Compound & Symmetry & Method & V/N [Å3/atom] \\
\hline
WSiC₂ & P3m1, #156 & PET-OMat-S (machine-learned potential) & 11.7 \\